{"formula": "Al3Tm2Si2", "sg": "C2/m, No. 12", "xc": "DFT (r2SCAN)", "density of states at the Fermi energy [per eV per atom]": 0.26}
{"formula": "GaZn3Y", "sg": "I4mm, No. 107", "xc": "DFT (r2SCAN)", "density of states at the Fermi energy [per eV per atom]": 0.33}